Simulation summary

* CsScF4(1 0 0) in I-4m2, 16.2 Å film: GGA-PBEsol ionization potential 7.9 eV